[ωB97X-D3(BJ)] the product complex of the gas-phase protolysis PtF6 + CH3CH(CH3)OH → Pt(CH3CH(CH3)O)F5 + HF, triplet: ΔS with respect to the free reactants at 298 K and 1 bar = -132.2 J/(mol K), sum of Hirshfeld charges on the atoms of the first reactant = -0.44 e, net spin population on the first reactant fragment = 1.05
[ωB97X-D3(BJ)] initial complex formed between W(CH3)5(NH2) and NH3 in the gas phase before protolytic cleavage to W(CH3)4(NH2)2 and CH4, spin-zero state: ΔS with respect to the free reactants at 298 K and 1 bar = -167.7 J/(mol K), sum of Hirshfeld charges on the atoms of the first reactant = -0.27 e
[ωB97X-D3(BJ)] the reactant complex of the gas-phase ligand exchange NiCp(NO) + AlH3 → NiH(NO) + AlH2Cp, singlet (remark: spin-contaminated): ΔS with respect to the free reactants at 298 K and 1 bar = -124.9 J/(mol K), r(Ni–Al) for the extra bond linking the two reactants = 2.85 angstrom, Ni-Al MBO (additional reactant–reactant bond) = 0.13, sum of Hirshfeld charges on the atoms of the first reactant = 0.21 e, absolute net spin density on the first-reactant fragment = 0.03
[ωB97X-D3(BJ)] reactant complex of the gas-phase ligand exchange Ti(CH3)CpCl2 + Al(CH3)3 → Ti(CH3)2CpCl + Al(CH3)2Cl, spin-zero state: ΔS with respect to the free reactants at 298 K and 1 bar = -174.2 J/(mol K), sum of Hirshfeld charges on the atoms of the first reactant = 0.25 e
[ωB97X-D3(BJ)] entrance complex for the Ta(CH2)(CH3)2Cl2 + CH4 abstraction channel of the gas-phase Ta(CH3)3Cl2 + CH3 reaction, calculated as a doublet: ΔS with respect to the free reactants at 298 K and 1 bar = -124.2 J/(mol K), r(Ta–C) for the extra bond linking the two reactants = 3.05 angstrom, Ta-C MBO (additional reactant–reactant bond) = 0.24, sum of Hirshfeld charges on the atoms of the first reactant = -0.10 e, net spin population on the first reactant fragment = 0.14
[ωB97X-D3(BJ)] the reactant complex of the gas-phase protolysis Ga(CH3)3 + (CH3)2NNH2 → Ga(CH3N(CH3)NH)(CH3)2 + CH4, singlet: ΔS with respect to the free reactants at 298 K and 1 bar = -182.7 J/(mol K), sum of Hirshfeld charges on the atoms of the first reactant = -0.27 e
[ωB97X-D3(BJ)] the product complex of the gas-phase abstraction Al(CH3)2Cl + NH2 → Al(CH2)(CH3)Cl + NH3, doublet: ΔS with respect to the free reactants at 298 K and 1 bar = -135.9 J/(mol K), r(Al–N) for the extra bond linking the two reactants = 2.05 angstrom, Al-N MBO (additional reactant–reactant bond) = 0.52, sum of Hirshfeld charges on the atoms of the first reactant = -0.15 e, net spin population on the first reactant fragment = 0.98
[ωB97X-D3(BJ)] initial complex formed between Pt(CH3O)F5 and CH3OH in the gas phase before protolytic cleavage to Pt(CH3O)2F4 and HF, total spin 1 (remark: a species has a lower, rearranged form): ΔS with respect to the free reactants at 298 K and 1 bar = -161.0 J/(mol K)
[ωB97X-D3(BJ)] exit-channel complex of the gas-phase MoF6 + Ga(CH3)3 → Mo(CH3)F5 + Ga(CH3)2F ligand exchange, spin-zero state: ΔS with respect to the free reactants at 298 K and 1 bar = -173.8 J/(mol K), r(F–Ga) for the extra bond linking the two reactants = 1.99 angstrom, F-Ga MBO (additional reactant–reactant bond) = 0.35, sum of Hirshfeld charges on the atoms of the first reactant = -0.25 e
[ωB97X-D3(BJ)] reactant complex (RC) for MoF5 + CH3CH(CH3)OH → Mo(CH3CH(CH3)O)F4 + HF (protolysis, gas phase), calculated as a doublet: ΔS with respect to the free reactants at 298 K and 1 bar = -176.5 J/(mol K), sum of Hirshfeld charges on the atoms of the first reactant = -0.27 e, net spin population on the first reactant fragment = 0.98
[ωB97X-D3(BJ)] an intermediate of the gas-phase oxidative addition RhCl(CO)2 + GeH4 → RhH(GeH3)Cl(CO)2, singlet, with both the old and the new bonds: ΔS with respect to the free reactants at 298 K and 1 bar = -135.2 J/(mol K), sum of Hirshfeld charges on the atoms of the first reactant = -0.10 e
[ωB97X-D3(BJ)] intermediate of the gas-phase ligand exchange Nb((CH3)3CN)(N(CH3)2)3 + BCl3 → Nb((CH3)3CN)(N(CH3)2)2Cl + BCl2N(CH3)2, in the singlet state, with the new bonds and those yet to be cleaved: ΔS with respect to the free reactants at 298 K and 1 bar = -205.8 J/(mol K), r(Nb–Cl) for the extra bond linking the two reactants = 2.90 angstrom, Nb-Cl MBO (additional reactant–reactant bond) = 0.33, sum of Hirshfeld charges on the atoms of the first reactant = 0.20 e
[ωB97X-D3(BJ)] the reactant complex of the gas-phase ligand exchange SiH2I2 + Al(CH3)2Cl → SiHClI2 + AlH(CH3)2, singlet: ΔS with respect to the free reactants at 298 K and 1 bar = -164.5 J/(mol K), r(I–Al) for the extra bond linking the two reactants = 2.85 angstrom, I-Al MBO (additional reactant–reactant bond) = 0.34, sum of Hirshfeld charges on the atoms of the first reactant = 0.21 e
[ωB97X-D3(BJ)] reactant complex of the gas-phase protolysis Ru(acac)2(CO)2 + H2O2 → Ru(acac)(OOH)(CO)2 + Hacac, singlet; Hacac: acetylacetone (enol), acac: acetylacetonate: ΔS with respect to the free reactants at 298 K and 1 bar = -161.1 J/(mol K), sum of Hirshfeld charges on the atoms of the first reactant = 0.13 e
[ωB97X-D3(BJ)] entrance-channel complex of the gas-phase Al(C2H5)3 + F → Al(C2H4)(C2H5)2 + HF abstraction, calculated as a doublet: ΔS with respect to the free reactants at 298 K and 1 bar = -107.5 J/(mol K), r(Al–F) for the extra bond linking the two reactants = 1.68 angstrom, Al-F MBO (additional reactant–reactant bond) = 1.02, sum of Hirshfeld charges on the atoms of the first reactant = 0.33 e, net spin population on the first reactant fragment = 0.98
[ωB97X-D3(BJ)] reactant complex of the gas-phase protolysis CuI + (CH3)3CNH2 → Cu((CH3)3CNH) + HI, spin-zero state: ΔS with respect to the free reactants at 298 K and 1 bar = -154.1 J/(mol K), sum of Hirshfeld charges on the atoms of the first reactant = -0.25 e
[ωB97X-D3(BJ)] intermediate in the gas-phase ligand-exchange reaction AlF3 + Ga(CH3)3 → Al(CH3)F2 + Ga(CH3)2F, in the singlet state, with the new bonds and those yet to be cleaved: ΔS with respect to the free reactants at 298 K and 1 bar = -164.4 J/(mol K), r(Al–Ga) for the extra bond linking the two reactants = 2.70 angstrom, Al-Ga MBO (additional reactant–reactant bond) = 0.12, sum of Hirshfeld charges on the atoms of the first reactant = -0.26 e
[ωB97X-D3(BJ)] association complex formed by ZrHCl3 and AlH3 in the gas phase before they exchange ligands to yield ZrH2Cl2 and AlH2Cl, spin-zero state: ΔS with respect to the free reactants at 298 K and 1 bar = -159.4 J/(mol K), r(Zr–Al) for the extra bond linking the two reactants = 2.64 angstrom, Zr-Al MBO (additional reactant–reactant bond) = 0.58, r(Zr–H) for the extra bond linking the two reactants = 2.10 angstrom, Zr-H MBO (additional reactant–reactant bond) = 0.34, r(H–Al) for the extra bond linking the two reactants = 1.66 angstrom
[ωB97X-D3(BJ)] initial complex formed between SiH(CH3)(OH)2 and H2O in the gas phase before protolytic cleavage to SiH(OH)3 and CH4, spin-zero state: ΔS with respect to the free reactants at 298 K and 1 bar = -129.8 J/(mol K), sum of Hirshfeld charges on the atoms of the first reactant = -0.02 e
[ωB97X-D3(BJ)] product complex of the gas-phase protolysis Rh(EtCp)(cod) + N2H4 → Rh(NH2NH)(cod) + EtCpH, singlet; EtCpH: 1-ethylcyclopentadiene, cod: 1,5-cyclooctadiene: ΔS with respect to the free reactants at 298 K and 1 bar = -179.0 J/(mol K), sum of Hirshfeld charges on the atoms of the first reactant = 0.02 e
[ωB97X-D3(BJ)] product complex of the gas-phase protolysis Ni(CH2CHCH2)Cp + CH3CH2OH → Ni(CH3CH2O)Cp + CH3CHCH2, spin-zero state: ΔS with respect to the free reactants at 298 K and 1 bar = -171.5 J/(mol K), sum of Hirshfeld charges on the atoms of the first reactant = 0.25 e